{"formula": "α-quartz SiO2", "sg": "P3221", "case": "interstitial Au, charge +2, spin 1/2, about C2 symmetry, nucleus: O with 2 Si at 1.70 Å and 1 Au at 2.04 Å, 2.04 Å from the atom with the most spin, mean of 2 alike", "xc": "PBEsol on HSE06 geometries", "¹⁷O isotropic hyperfine coupling constant [MHz]": -20.6, "anisotropic part b of the ¹⁷O hyperfine interaction (A∥ = a_iso + 2b) [MHz]": -12.1, "¹⁷O quadrupolar coupling constant C_Q [MHz]": 6.84, "atomic spin population (Voronoi partitioning) [electrons]": 0.072}
{"formula": "gas-phase reaction Mo2Cl10 → 2 MoCl5", "xc": "optB88-vdW//PBE0-D3(BJ)", "remark": "not checked against measurements; a ground state's spin is unsure", "heat of dissociation at 298 K [kJ/mol]": 56.4}
{"formula": "Si (elemental silicon)", "case": "Zn_{Si}-Fᵢ, charge +1, spin 1, about Cs symmetry, nucleus: Si with 3 Si at 2.32 to 2.34 Å and 1 Zn at 2.44 Å, with the most spin", "xc": "r²SCAN on HSE06 geometries", "remark": "the ground state is unsure; not fully relaxed; sensitive to the k-mesh", "atomic spin population (Voronoi partitioning) [electrons]": 0.212}
{"formula": "amorphous InGaZnO4 of low density (4.75 g/cm³)", "case": "Ga atom (bonded to 4 O; 3.59 Å from the defect) at an O vacancy holding two H (charge 0; as two H on metals; the missing O was bonded to 2 In, 1 Ga and 1 Zn; nearest metals In at 2.0 Å, Ga at 2.3 Å, In at 2.5 Å, Zn at 2.5 Å and Zn at 3.4 Å)", "xc": "r²SCAN", "remark": "not checked against measurements; a learned potential made the glass; with the core hole its sign may differ", "initial-state chemical shift of the Ga 1s binding energy from its mean in the defect-free film [eV]": 0.20, "Ga 1s BE shift (initial state only, same atom, defective minus pristine) [eV]": 0.18}
{"formula": "gaseous Al(vinyl)2⁺", "case": "singlet, cation of: divinylaluminium", "xc": "ωB97X-D3(BJ)", "Hirshfeld charge of the aluminum atom [e]": 0.92, "Hirshfeld charge on each vinyl ligand [e]": 0.04}
{"formula": "Si₃N₄-on-silicon system with (111) substrate orientation", "case": "mean line of the regular N atoms inside the amorphous Si3N4 in a stack", "xc": "r²SCAN ΔSCF on HSE06 geometries", "remark": "one small model of the interface", "depth of the N 1s core level below the Si valence band maximum, calibrated using one measured XPS peak [eV]": 397.45}
{"formula": "AlIr", "sg": "Pm3̄m, #221", "case": "freestanding (110) thin film (t = 1.06 nm), 5 atomic layers thick, top surface covered by an ordered chlorine overlayer at 7.9 atoms nm⁻²", "xc": "PBEsol on rescaled r²SCAN geometries", "remark": "not checked against measurements; the adsorbed atoms are so close that they probably repel and overlap", "E_ads per Cl atom (vs. ½ Cl₂, negative = exothermic, ZPE excluded) [eV]": -1.76}
{"formula": "aqueous cleavage of the Si-C bond of Si(OH)2-CH2 in the ring Si(OH)2CH2(SiH2CH2)2 (a cluster model of SiC or SiCO) by F⁻", "case": "microsolvated by 3 extra waters, 1 mol/L etchant, associative route", "xc": "r²SCAN-D4/SMD//B3LYP-D4", "remark": "this method missed its lab check", "complexation free energy at 25 °C (reactant complex minus separated reactants) [kJ/mol]": 15.6, "free energy of the Si–F bond-forming transition state TS1 relative to the isolated reactants at 25 °C [kJ/mol]": 66.9, "Gibbs free energy of the intermediate (adduct) relative to the separated reactants at 25 °C [kJ/mol]": 58.5, "Gibbs free energy change ΔG on going from the separated reactants to the second TS (Si–C scission and hydrogen transfer) at 25 °C [kJ/mol]": 136.9, "G(product complex) − G(separated reactants) at 25 °C [kJ/mol]": -61.4}
{"formula": "clean (101) face of TiO₂ in the anatase structure", "case": "Mo atom (in Cl3MoO; bonded to O and 3 Cl, and to O of the surface) of reacted MoOCl4 (split into Cl3MoO (on O and Ti) and Cl (on Ti)), adsorption density 0.86 nm⁻²", "xc": "HSE06 ΔSCF on r²SCAN+rVV10 geometries", "remark": "its lab check passed, but had no case like this; its calibration, in a metal, may not carry over; other products may be lower; less sure, as electrons probably drifted into a level that the hole pulls down; functionals disagree widely; less sure for a transition metal in a compound", "molybdenum 3d5/2 ionisation energy referred to the adsorbate-free surface's vacuum level after calibration against a single measured line [eV]": 239.18}
{"formula": "the reaction AlH(acac)* → Al(acac)* + H* on Al-terminated θ-CuAl2(001)", "case": "acac: acetylacetonate", "xc": "harmonic transition-state theory on RPBE//rev-vdW-DF2", "remark": "the surface itself rearranges", "log10 k_fwd (s⁻¹) at 200 °C": 2.2, "log10 k_fwd (s⁻¹) at 300 °C": 4.2, "log10 k_fwd (s⁻¹) at 400 °C": 5.6, "base-10 logarithm of the per-site reverse rate constant in s⁻¹ at 300 °C and unit coverages": 10.0}
{"formula": "aqueous-phase Si–N bond breaking by H₂SO₄ in silicon nitride modeled by the Si(OH)₃-NH₂ cluster", "case": "extra explicit H2O: 3, etchant: 1 mol/L, preassociated, mechanism: associative", "xc": "ωB97M-V/C-PCM//B3LYP-D4", "remark": "this method missed its lab check; in ωB97M-V/SMD it lies below a neighboring minimum, so is no barrier from that side", "G(TS1) − G(separated reactants) for Si–O bond formation with H transfer at 25 °C [kJ/mol]": -35.2}
{"formula": "Si₄₀C₄₄H₆₀ model of a-SiC:H at 42 at% H", "case": "one Kr atom", "xc": "r²SCAN+rVV10", "remark": "not checked against measurements; the glass is a bond-switching model", "median E_a for permeation (highest transition state on the easiest route through the glass vs. the free gas, n = 5 cells) [eV]": 2.79, "E_perm incl. ZPE (top of easiest path through the glass vs. free gas, median of 5 cells) [eV]": 2.81, "5-cell median of the bottleneck energy on the easiest diffusion path through the glass, relative to the most stable site [eV]": 2.49, "migration energy E_m including zero-point energy (highest point of the easiest path across the glass, relative to the most stable site, 5-cell median) [eV]": 2.50}
{"formula": "α-trisilicon tetranitride", "case": "point defect Ptᵢ", "xc": "r²SCAN with HSE06 band edges", "remark": "a lower state may be missing; spin-orbit coupling matters here, and is left out; less sure for a partly filled d or f shell; a charge may not be stable; an unsure finite-size correction; the carriers may be the host's own; the host's gap may be too narrow", "transition level (2-/4-) above E_v [eV]": 6.02, "transition level (2-/4-) below E_c [eV]": 0.11}
{"formula": "gaseous Mo(OMe)3⁺", "case": "singlet, cation of: trimethoxomolybdenum", "xc": "ωB97X-D3(BJ)", "remark": "a ground state's spin is unsure", "ZPE [eV]": 3.446}
{"formula": "an extra Li atom in amorphous MgSiO3", "case": "charge +1, mean over cells", "xc": "r²SCAN", "remark": "a learned potential made the glass", "atoms-in-molecules charge of Li in the pre-migration state [e]": 0.92, "net spin moment at the initial site of the migration path [μ_B]": 0, "nearest-neighbor distance of Li in the initial state of migration [angstrom]": 1.88, "strain energy of the glass in the initial state of migration [eV]": 0.35}
{"formula": "fluorinated alpha-Al₂O₃(0001), 15.3 F/nm²", "case": "ligand transfer F* + AlCl(CH3)2 → Cl* + AlF(CH3)2, which hands Cl to a top Al atom (originally bonded to 3 O and 3 F), lateral cell area of 1.37 nm²", "xc": "RPBE//r²SCAN+rVV10", "remark": "not checked against measurements; a surface atom is also pulled from its site", "reaction energy from the separated reactants to the adsorbed products, before desorption [eV]": 1.05}